DFT results

Ag3Pt (space group No. 221) ([001]–[110] shear strain: +2.4%) was studied in DFT (r2SCAN), where its mean distance to the nearest neighbour equals 2.843 Å, its shortest distance from Pt to its first shell of neighbours equals 2.843 Å and its longest distance from Pt to its first shell of neighbours equals 2.892 Å. Within DFT (PBEsol), Rh5Co (space group P4/mmm) (-3% uniaxial strain along [001], other dimensions held) is found to have a mean distance to the nearest neighbour of 2.573 Å, a shortest distance from Co to its first shell of neighbours of 2.512 Å and a longest distance from Co to its first shell of neighbours of 2.660 Å. Mo3O8W (space group No. 71) (with the lattice vectors of WTi3O8) was studied in DFT (r2SCAN), where its mean distance to the nearest neighbour equals 1.928 Å and its mean distance from the Mo site to its 6 nearest neighbours equals 1.997 Å. Within DFT (r2SCAN), Al4NP2Sb (space group No. 38) ([010]–[001] shear strain: +4.5%) is found to have a mean distance to the nearest neighbour of 2.174 Å, a shortest distance from N to its first shell of neighbours of 1.952 Å and a longest distance from N to its first shell of neighbours of 2.173 Å. Within DFT (PBEsol), CsNbO4Rb2 (space group No. 121) ([001]–[100] shear strain: +3%) is found to have a mean distance to the nearest neighbour of 2.217 Å, a shortest distance from Cs to its first shell of neighbours of 3.006 Å and a longest distance from Cs to its first shell of neighbours of 3.006 Å. Within DFT (r2SCAN), B4Cr3 (space group No. 71) (-2.4% [001] uniaxial strain, lateral dimensions fixed) is found to have a mean distance to the nearest neighbour of 1.896 Å, a shortest distance from Cr to its first shell of neighbours of 2.097 Å and a longest distance from Cr to its first shell of neighbours of 2.295 Å. Nb2NiSb (space group No. 11) (with the lattice vectors of Nb2NiAs) was studied in DFT (r2SCAN), where its mean distance to the nearest neighbour equals 2.437 Å and its mean distance from the Sb site to its 2 nearest neighbours equals 2.376 Å. PbScAuSe3 (space group P21/m) (on the lattice of BaScAuSe3) was studied in DFT (r2SCAN), where its mean distance to the nearest neighbour equals 2.723 Å and its mean distance from the Pb site to its 6 nearest neighbours equals 3.143 Å. Al5Co4Pt (space group No. 123) ((001) plane strained biaxially by +1.6%, remaining dimensions unchanged) was studied in DFT (r2SCAN), where its mean distance to the nearest neighbour equals 2.496 Å, its shortest distance from Pt to its first shell of neighbours equals 2.697 Å and its longest distance from Pt to its first shell of neighbours equals 2.849 Å. S5SnTeV2 (space group No. 156) (with the lattice vectors of SnMo2S5Te) was studied in r²SCAN+D3(BJ), where its mean distance to the nearest neighbour equals 2.474 Å and its mean distance from the V site to its 6 nearest neighbours equals 2.473 Å. Within DFT (r2SCAN), HgMn6Te7 (space group No. 119) (with the lattice vectors of HgZn6Te7) is found to have a mean distance to the nearest neighbour of 2.668 Å and a mean distance from the Mn site to its 4 nearest neighbours of 2.665 Å. Au2BrClI4 (space group No. 6) was studied in DFT (r2SCAN) (remark: doubtful), where its mean distance to the nearest neighbour equals 2.564 Å. BaHSe2Y (space group No. 123) (with the lattice vectors of BaYSe2F) was studied in hybrid DFT (HSE06), where its mean distance to the nearest neighbour equals 2.692 Å and its mean distance from the H site to its 2 nearest neighbours equals 2.174 Å. Within hybrid DFT (HSE06), β-CCuNS (space group No. 160) ((10-10) plane strained biaxially by -3%, remaining dimensions unchanged) is found to have a mean distance to the nearest neighbour of 1.464 Å, a shortest distance from C to its first shell of neighbours of 1.157 Å and a longest distance from C to its first shell of neighbours of 1.157 Å. Within DFT (r2SCAN), BaCaAg2Te2F2 (space group P4mm) (on the lattice of BaSrAg2Te2F2) is found to have a mean distance to the nearest neighbour of 2.715 Å and a mean distance from the Ca site to its 4 nearest neighbours of 2.468 Å. Within DFT (r2SCAN), MnO (space group P63mc) (on the lattice of CdO) is found to have a mean distance to the nearest neighbour of 2.198 Å and a mean distance from the Mn site to its 4 nearest neighbours of 2.206 Å. Within DFT (r2SCAN), AuMgPd2 (space group No. 131) (with the lattice vectors of Pd2AuTl) is found to have a mean distance to the nearest neighbour of 2.811 Å and a mean distance from the Mg site to its 14 nearest neighbours of 3.009 Å. germanium (space group No. 96) ((001) plane strained biaxially by +1%, remaining dimensions unchanged) was studied in hybrid DFT (HSE06), where its mean distance to the nearest neighbour equals 2.500 Å, its shortest distance from Ge to its first shell of neighbours equals 2.500 Å and its longest distance from Ge to its first shell of neighbours equals 2.522 Å. Within DFT (r2SCAN), Al5NbTi6 (space group No. 65) ((010) plane strained biaxially by +2.4%, remaining dimensions unchanged) is found to have a mean distance to the nearest neighbour of 2.745 Å, a shortest distance from Ti to its first shell of neighbours of 2.701 Å and a longest distance from Ti to its first shell of neighbours of 3.441 Å. Within DFT (r2SCAN), Hf2O (space group No. 164) (remark: doubtful: two programs disagree under PBEsol) is found to have a mean distance to the nearest neighbour of 2.298 Å, a lattice constant c of 5.135 Å and a mean distance from the Hf site to its 3 nearest neighbours of 2.298 Å. Ca4SeSr2Te5 (space group No. 12) (+2% [010] uniaxial strain, lateral dimensions fixed) was studied in hybrid DFT (HSE06), where its mean distance to the nearest neighbour equals 3.161 Å, its shortest distance from Te to its first shell of neighbours equals 3.195 Å and its longest distance from Te to its first shell of neighbours equals 3.323 Å. HfSe2Te2Zr (space group No. 10) (+3% [100] uniaxial strain, lateral dimensions fixed) was studied in r²SCAN+rVV10, where its mean distance to the nearest neighbour equals 2.747 Å, its shortest distance from Zr to its first shell of neighbours equals 2.703 Å and its longest distance from Zr to its first shell of neighbours equals 2.904 Å. Within rev-vdW-DF2, TaW2S4Se2 (space group Cm) (+2.25% shear strain between [100] and [010]) is found to have a mean distance to the nearest neighbour of 2.449 Å, a shortest distance from W to its first shell of neighbours of 2.402 Å and a longest distance from W to its first shell of neighbours of 2.558 Å. CsCu2Rb3Sn2 (space group No. 6) ((010) plane strained biaxially by +1%, remaining dimensions unchanged) was studied in DFT (PBEsol), where its mean distance to the nearest neighbour equals 3.084 Å, its shortest distance from Sn to its first shell of neighbours equals 2.488 Å and its longest distance from Sn to its first shell of neighbours equals 2.500 Å. Within DFT (r2SCAN), Ca2Au4GaGe3 (space group P-4m2) (+1% uniaxial strain along [001], other dimensions held) is found to have a mean distance to the nearest neighbour of 2.708 Å, a shortest distance from Ca to its first shell of neighbours of 3.271 Å and a longest distance from Ca to its first shell of neighbours of 3.575 Å. 8H-silicon carbide ([11-20]–[1-100] shear strain: +3.6%) was studied in hybrid DFT (HSE06), where its mean distance to the nearest neighbour equals 1.869 Å, its shortest distance from C to its first shell of neighbours equals 1.869 Å and its longest distance from C to its first shell of neighbours equals 1.895 Å. AlBGaP3 (space group No. 8) (with the lattice vectors of GaAlBAs3) was studied in hybrid DFT (HSE06), where its mean distance to the nearest neighbour equals 2.197 Å and its mean distance from the P site to its first shell of neighbours equals 2.243 Å. Within DFT (r2SCAN), CaSe2Y (space group No. 166) ((0001) plane strained biaxially by +4.5%, remaining dimensions unchanged) is found to have a mean distance to the nearest neighbour of 2.989 Å, a shortest distance from Se to its first shell of neighbours of 2.976 Å and a longest distance from Se to its first shell of neighbours of 3.031 Å. AgHfS4Sc (space group No. 74) (with the lattice vectors of ScAgHfSe4) was studied in DFT (r2SCAN), where its mean distance to the nearest neighbour equals 2.619 Å and its mean distance from the S site to its 4 nearest neighbours equals 2.663 Å. Within DFT (PBEsol), IrAg7 (space group Fm-3m) (on the lattice of IrPd7) is found to have a mean distance to the nearest neighbour of 2.733 Å and a mean distance from the Ag site to its 12 nearest neighbours of 2.733 Å. Within hybrid DFT (HSE06), Ga2Al2NP3 (space group P3m1) (+3% uniaxial strain along [0001], other dimensions held) is found to have a mean distance to the nearest neighbour of 2.214 Å, a shortest distance from P to its first shell of neighbours of 2.309 Å and a longest distance from P to its first shell of neighbours of 2.421 Å. C2N2S2 (space group P212121) (on the lattice of C2N2Se2) was studied in rev-vdW-DF2, where its mean distance to the nearest neighbour equals 1.343 Å and its mean distance from the S site to its first shell of neighbours equals 1.687 Å.